Task: estimate the DFT-LDA result for the (0001) face of rhombohedral Y3Pd2 [R-3, rhombohedral].
Answer: γ_surf 1.20 J/m2

Task: estimate the r2SCAN meta-GGA result for the (111) face of AuCu3-type ScIn3.
Answer: work function 4.09 eV

Q: What does r2SCAN+rVV10 give for orthorhombic tungsten sulfoselenide [Pnma, orthorhombic]?
A: The ρ is 8.35 g/cm^3, the decomposition energy (negative if stable) is 2 meV atom⁻¹ and the cohesive energy (E_coh) is 5.49 eV atom⁻¹.

Q: What does HSE06 hybrid DFT give for monoclinic Mo3Sb2O12 [P21/c, monoclinic] (remark: without LO-TO splitting)?
A: The highest Γ-point phonon frequency is 1037 cm^-1.

Q: What does r2SCAN meta-GGA give for the (10-1) face of monoclinic barium disulfide [C2/c, monoclinic]?
A: The ionisation energy is 4.97 eV.

Task: estimate the r2SCAN with independent particles and HSE06's gap, at long wavelengths result for tetragonal Cu2BeSiTe4 [I-42m, tetragonal].
Answer: static birefringence Δn (IPA) 0.103 and static refractive index in the independent-particle approximation 3.11

Task: estimate the r2SCAN meta-GGA result for tetragonal Al2SiTe [I-42d, tetragonal] (gap: HSE06, wavelength: 589, thickness: 500).
Answer: computed Kane energy at the minimum direct band gap 0.00 eV

Q: What does r2SCAN meta-GGA give for monoclinic Ag2MgGeO4 [Pc, monoclinic]?
A: The enthalpy of formation is -1.49 eV atom⁻¹.

Q: What does r2SCAN meta-GGA give for the (221) surface of VPt3 [Pm-3m]?
A: The work function is 4.86 eV.

Q: What does r2SCAN meta-GGA give for tetragonal Ba2TaO4 [I4/mmm, tetragonal]?
A: The product of bulk resistivity and electron mean free path is 22.8 10⁻¹⁶ Ω m², the (ρλ)_min (best transport axis) is 19.3 10⁻¹⁶ Ω m², the resistivity times electron mean free path along the axis where the product is largest is 35.1 10⁻¹⁶ Ω m² and the spin polarization of the current (negative for minority spin) is 0.00 %.

Task: estimate the r2SCAN meta-GGA result for tetragonal Hf4NiBi2 [I4/mcm, tetragonal].
Answer: hyperbolic bandwidth 0.00 eV, chroma in the L*a*b* color space 4, CIELAB L* 74, redness (a*) 2, CIE 1976 colour parameter b* 4 and minimum plasma frequency over polarization directions 1.99 eV

Task: estimate the r2SCAN+U result for CuMgV2O7 [P2/c].
Answer: magnetization M 0.00 μB per atom